a-InGaZnO (In:Ga:Zn = 3:1:2), O atom (neighbours Ga at 1.85 Å (which has 4 O), In at 2.08 Å (5 O), In at 2.10 Å (6 O); 2.51 Å from the defect) at interstitial H (charge -1; as H on metal; nearest metals In at 1.8 Å, In at 2.1 Å, Zn at 2.6 Å, Ga at 3.1 Å and In at 3.2 Å) / r2SCAN meta-GGA (remark: not checked against measurements; a learned potential made the glass; usually not the lowest form at this charge; without the cell's charged background, about 0.2 eV higher per unit of positive charge; with the core hole its sign may differ) / initial-state O 1s core-level binding energy shift relative to the O average in the defect-free film -0.45 eV / initial-state ΔBE(O 1s) vs. the same atom without the defect -0.41 eV
bare (0001) surface of α-Al2O3, O atom (bonded to H and C; donating an H bond to O) of intact adsorbed hexafluoroacetylacetone (enol), at a coverage of 0.73/nm² / r2SCAN ΔSCF on r2SCAN+rVV10 geometries (remark: not checked against measurements; at best metastable, as a reacted form is lower; a bond of the surface opens) / core-level O 1s binding-energy shift (relative to O bonded to H and C in gaseous Hhfac) -1.70 eV / initial-state part of the O 1s shift (relative to O bonded to H and C in gaseous Hhfac) -0.95 eV / final-state (screening) part of the O 1s shift (relative to O bonded to H and C in gaseous Hhfac) -0.75 eV
polar dissociation of an isolated TiCl2(NH2)2 molecule to TiCl(NH2)2⁺ and Cl⁻ by electron impact / B2GP-PLYP-D3(BJ)//ωB97X-D3(BJ) (remark: not checked against measurements) / thermochemical onset at 0 K 7.93 eV
rutile TiO2 supercell (8 formula units) containing 1 oxygen vacancy and 1 Mg substituting for Ti, most energetically favorable configuration examined, (101) film epitaxially constrained to the SnO2 lattice, symmetry P1, ideal rutile parent-cell axes / PBEsol on r2SCAN+rVV10 geometries (remark: not checked against measurements; for one orientation of the dopants) / mean Z*aa(O) -2.55 e / site-averaged b-axis Born effective charge of oxygen -2.53 e / ⟨Z*cc⟩ of O -3.09 e
a-InGaZnO4 (cooling rate 3 K/ps), O atom (bonded to 2 Ga and 1 Zn; 3.95 Å from the defect) at interstitial H (charge -1; as a hydroxyl; nearest metals Zn at 2.4 Å, Ga at 2.5 Å, In at 2.6 Å, In at 2.7 Å and Zn at 3.0 Å) / r2SCAN meta-GGA (remark: not checked against measurements; a learned potential made the glass; it may ionize in a larger cell; metals trap two of the electrons, and in HSE06 such forms are almost never as stable as charge +1; includes a lasting rearrangement of the glass; without the cell's charged background, about 0.2 eV higher per unit of positive charge; with the core hole its sign may differ) / initial-state O 1s core-level binding energy shift relative to the O average in the defect-free film 0.26 eV / initial-state ΔBE(O 1s) vs. the same atom without the defect 0.40 eV
AlN(10-10) with each surface Al terminated by one F and each surface N by one H, etch step *AlF + HCl(g) → *AlF-Cl + H (on 1 N) (HCl splitting its H-Cl bond), 0.93 nm² supercell / transition-state theory on rev-vdW-DF2//r2SCAN+rVV10 (remark: not checked against measurements; a higher saddle may lie on the way) / log10 of the rate of passage through the TS in s⁻¹ per free site from the gas-phase reactant at 1 Torr and 25 °C -27.3 / log10 of the rate of passage through the TS in s⁻¹ per free site from the gas-phase reactant at 1 Torr and 250 °C -14.8 / log10 of the rate of passage through the TS in s⁻¹ per free site from the gas-phase reactant at 1 Torr and 600 °C -8.0 / log10 of the forward rate constant (s⁻¹) at 25 °C, starting from the adsorbed reactant -24.0 / log10 of the forward rate constant (s⁻¹) at 250 °C, starting from the adsorbed reactant -8.9 / log10 of the forward rate constant (s⁻¹) at 600 °C, starting from the adsorbed reactant -1.0
gaseous CH2OH, name: hydroxymethyl radical / B2GP-PLYP-D3(BJ)//ωB97X-D3(BJ) (remark: not checked against measurements; the ion is at best metastable) / vertical photodetachment energy of the anion 0.53 eV
regular network O atom close to the interface of amorphous HfO2 on amorphous InGa3Zn2O8, 6.3 Å into the amorphous InGa3Zn2O8 from interface 2, total charge +1, reaction: O-H → H on another O, sought towards the channel's middle / HISS (remark: one path at one site in one model; the products have a lower arrangement; not checked against measurements) / reverse barrier 0.98 eV
aqueous cleavage of the Si-C bond of Si(OH)3-CH2SiH3 (a cluster model of SiC or SiCO) by HF with H3O⁺, 3 further explicit waters, etchant at 1 mol/L, its parts already together, dissociative path / r2SCAN-D4/SMD//B3LYP-D4 (remark: this method missed its lab check; no saddle was found, so a constrained structure stands in for it; in ωB97M-V/SMD it lies below a neighboring minimum, so is no barrier from that side) / ΔG‡(TS3) relative to separated reactants (Si–F formation + 2 H transfers, 25 °C) 105.6 kJ/mol
a-InGaZnO (In:Ga:Zn = 2:2:1), O atom (bonded to 2 In, 1 Ga and 1 Zn; 3.23 Å from the defect) at interstitial H (charge -1; as a hydroxyl; nearest metals Ga at 2.3 Å, In at 2.6 Å, In at 2.7 Å, Ga at 2.7 Å and In at 2.9 Å) / r2SCAN meta-GGA (remark: not checked against measurements; a learned potential made the glass; the structure isn't a minimum in HSE06; metals trap two of the electrons, and in HSE06 such forms are almost never as stable as charge +1; without the cell's charged background, about 0.2 eV higher per unit of positive charge; with the core hole its sign may differ) / initial-state O 1s core-level binding energy shift relative to the O average in the defect-free film -0.43 eV / initial-state ΔBE(O 1s) vs. the same atom without the defect -0.20 eV
the reaction Ru(C6H6)(chd)* → Ru(C6H6)* + chd* on Ru(0001) precovered with 10.1 H per nm², 1.59 nm² cell, chd: 1,3-cyclohexadiene / optB88-vdW//rev-vdW-DF2 (remark: the same calculation in rev-vdW-DF2 missed its lab check on clean surfaces' barriers; the search may have missed a lower arrangement of the layer; the clean surface's value is doubtful; only an estimate, as no saddle converged; it binds differently on the clean surface) / transition-state energy relative to that on the clean surface, both referenced to the gas phase 3.93 eV
gaseous CoF2Cl⁻, quartet, anion of: chlorodifluorocobalt / ωB97X-D3(BJ) / harmonic vibrational wavenumber (mode 1 of 6, in increasing order) 99 1/cm / harmonic vibrational wavenumber (mode 2 of 6, in increasing order) 122 1/cm / harmonic vibrational wavenumber (mode 3 of 6, in increasing order) 125 1/cm / harmonic vibrational wavenumber (mode 4 of 6, in increasing order) 326 1/cm / harmonic vibrational wavenumber (mode 5 of 6, in increasing order) 506 1/cm / harmonic vibrational wavenumber (mode 6 of 6, in increasing order) 556 1/cm
unsupported 6-cation-layer (001) slab cleaved from ferroelectric o-HfO2 (Pca21), polar axis c, each side gains 2 NH3 for every 26 Å² cell, face names follow the film's polarization when cut / r2SCAN+rVV10 (remark: not checked against measurements; the film left that phase as it relaxed, and what it became depends on the search) / average cation Bader charge in cation layer 1 (counted from the positive polar surface) 2.60 e / average cation Bader charge in cation layer 2 (counted from the positive polar surface) 2.64 e / average cation Bader charge in cation layer 3 (counted from the positive polar surface) 2.64 e / average cation Bader charge in cation layer 4 (counted from the positive polar surface) 2.64 e / average cation Bader charge in cation layer 5 (counted from the positive polar surface) 2.64 e / average cation Bader charge in cation layer 6 (counted from the positive polar surface) 2.60 e
clean Cu(111) surface, reaction CF3C2H4SH → C3H4F3S* + H* (by S-H scission), 0.88 nm² surface unit cell / r2SCAN+rVV10 (remark: this method missed its lab check on barriers) / activation barrier relative to the adsorbed state 0.39 eV / transition-state level, with the zero of energy at the separated reactants -0.59 eV
gaseous Al(allyl)Me2, name: (allyl)dimethylaluminium / PBE0-D3(BJ)//ωB97X-D3(BJ) (remark: not checked against measurements) / ionization energy without geometry relaxation 8.47 eV / adiabatic ionisation potential (AIP) 7.67 eV
diamond cubic silicon (space group #227), diffusion of silicon-site tellurium via silicon vacancies, path: the lowest for long-range travel, charge 0 / r2SCAN meta-GGA (remark: a change of spin could lower the barrier; this method missed its lab check) / Em(ΔV/V0 = -1.5%, hydrostatic strain) 2.021 eV / Em(ΔV/V0 = +1.5%, hydrostatic strain) 2.188 eV / migration energy at -2% biaxial strain in the (001) plane for the most favorable orientation 1.890 eV / migration energy at +2% biaxial strain in the (001) plane for the most favorable orientation 2.248 eV / diffusion barrier for the most favourable orientation under uniaxial [110] loading, strain -1% 2.033 eV / diffusion barrier for the most favourable orientation under uniaxial [110] loading, strain +1% 2.100 eV
reaction Mo((CH3)3CN)2(N(CH3)2)2(NH2)* → Mo((CH3)3CN)2(N(CH3)2)2* + NH2* on Mo/N-terminated β-Mo2N(001) / harmonic transition-state theory on r2SCAN+rVV10//rev-vdW-DF2 (remark: the same calculation in rev-vdW-DF2 missed its lab check on barriers) / log10 of the forward rate constant in s⁻¹ at 200 °C 9.0 / log10 of the forward rate constant in s⁻¹ at 300 °C 9.8 / log10 of the forward rate constant in s⁻¹ at 400 °C 10.4 / log10 of the reverse reaction rate per site in s⁻¹ at unit coverages and 300 °C -0.5
gas-phase dissociative electron attachment e⁻ + Zn(dmae)2 → Zn(dmae) + dmae⁻, dmae: 2-dimethylaminoethoxo / B2GP-PLYP-D3(BJ)//ωB97X-D3(BJ) (remark: not checked against measurements) / thermochemical onset at 0 K 2.56 eV
β-Si3N4(0001) with 6.0 F and 6.0 NH per nm², etch step (*N)2(*NH)SiF + H2O(g) → (*N)2SiF(OH)···*NH2 (H2O adding across the Si-N back bond (to *NH)), 1.50 nm² cell / rev-vdW-DF2//r2SCAN+rVV10 (remark: not checked against measurements) / reactant adsorption energy (negative if bound) -0.39 eV / ΔE (separated reactants → product) 0.59 eV
amorphous InGaO_x (In/Ga = 1/1), O atom (bonded to 1 In and 2 Ga; 3.46 Å from the defect) at an O vacancy (charge +2; the missing O was bonded to 1 In and 2 Ga; nearest metals Ga at 1.7 Å, Ga at 1.8 Å, In at 2.1 Å, Ga at 3.0 Å and Ga at 3.2 Å) / HSE06 on r2SCAN geometries (remark: such values missed their lab check; a learned potential made the glass) / ¹⁷O quadrupolar coupling constant C_Q 5.76 MHz
CaTiO3 with the perovskite structure, (001) film clamped to the lattice of SrMoO3, space group Pmn21, pseudocubic axes a ≤ b / DFT-LDA (remark: the same calculation in PBEsol on the r2SCAN+rVV10 structure missed its lab check) / high-frequency dielectric constant along a 5.46 / relative permittivity at optical frequencies for E ∥ b 5.46 / high-frequency dielectric constant along c 5.92
α-cristobalite SiO2(101) with 4.9 single silanols per nm², band of the Si-O stretch of OH bonded to Si (mixed with the motion of the slab's own bonds; the lower in wavenumber of 2 such; one mode per cell) at the reacting site after the step O-H* + HfCl4 → O-HfCl3* + HCl, 1.6 nm² cell / rev-vdW-DF2 (remark: such values missed their lab check in r2SCAN+rVV10; the product may have lower forms) / wave number (harmonic) 903 1/cm
amorphous GaZnO_x (Ga/Zn = 2/1), O atom (bonded to 2 Ga and 1 Zn; 3.07 Å from the defect) at interstitial H (charge -1; as H on metal; nearest metals Ga at 1.6 Å, Ga at 1.9 Å, Ga at 2.6 Å, Zn at 2.7 Å and Zn at 3.2 Å) / r2SCAN meta-GGA (remark: not checked against measurements; a learned potential made the glass; usually not the lowest form at this charge; without the cell's charged background, about 0.2 eV higher per unit of positive charge; with the core hole its sign may differ) / initial-state O 1s core-level binding energy shift relative to the O average in the defect-free film 0.08 eV / initial-state ΔBE(O 1s) vs. the same atom without the defect 0.11 eV
the reaction Ir(EtCp)(chd)* → Ir(chd)* + (EtCp)* on Ir(111), chd: 1,3-cyclohexadiene / harmonic transition-state theory on RPBE//rev-vdW-DF2 (remark: DFT didn't follow the whole path; the saddle is mainly another motion than the bond's breaking) / log10 of the reverse reaction rate per site in s⁻¹ at unit coverages and 300 °C -15.2 / log10 of the reactive uptake coefficient per gas-surface collision at T = 300 °C -19.2